Calculated properties

At the RPBE ΔSCF on r2SCAN+rVV10 geometries level, a surface W atom (bonded to 10 W, and to 2 C of the adsorbate; 0.1 Å above the adsorbate-free surface's top heavy atom) beside intact adsorbed Mo(C6H6)2 on clean W(110) (0.88 nm⁻² coverage) (remark: its lab check passed, but had no case like this; partly dissociated, with a bond stretched by over 18%) shows a W 4f7/2 binding energy (referenced to the Fermi level, calibrated to one measured line) of 31.13 eV and a W 4f7/2 binding energy shift relative to the substrate peak of -0.26 eV.